First-principles data

At the rev-vdW-DF2 level, subsurface interstitial F under the Cu(110) surface (1.8 F atoms/nm², most stable site 2.15 to 4.3 Å deep) (remark: a whole plane shifted sideways, so it may depend on the slab's size; metastable, as a structure with a displaced host atom lies lower) shows a vertical position of F above the clean surface's outermost atoms of -2.77 Å, a F–Cu NN distance of 2.12 Å and a F Bader charge of -0.75 e.
At the rev-vdW-DF2 level, F_ad on TaSi₂(101̄2) (Si termination) (weakest-bound F at 4.9 atoms/nm² (5/cell), most stable site, others still adsorbed) shows a vertical position of F above the clean surface's outermost atoms of 1.71 Å, a F–Si NN distance of 1.64 Å, a shortest distance from this fluorine atom to another fluorine atom of the layer of 3.89 Å and a F Bader charge of -0.84 e.
At the rev-vdW-DF2 level, subsurface interstitial F under the Ru(10-10) surface (the most weakly bound atom of an adsorbed layer of 10.1 F atoms/nm² (7 per cell), with the others left on the surface, most stable site 2.15 to 4.3 Å deep) shows a vertical position of F above the clean surface's outermost atoms of -3.44 Å, a F–Ru NN distance of 1.97 Å, a shortest distance from this fluorine atom to another fluorine atom of the layer of 5.23 Å and a F Bader charge of -0.69 e.
At the rev-vdW-DF2 level, interstitial F in the subsurface of Al/Ir-terminated IrAl(110) (F coverage 5.9 atoms/nm² (3 per cell), most weakly bound atom at its most stable site 2.15–4.3 Å below the surface, the rest staying adsorbed) (remark: a whole plane shifted sideways, so it may depend on the slab's size; metastable, as a structure with a displaced host atom lies over 1 eV lower) shows a vertical position of F above the clean surface's outermost atoms of -2.86 Å, a F–Al NN distance of 1.79 Å, a shortest distance from this fluorine atom to another fluorine atom of the layer of 4.83 Å and a F Bader charge of -0.95 e.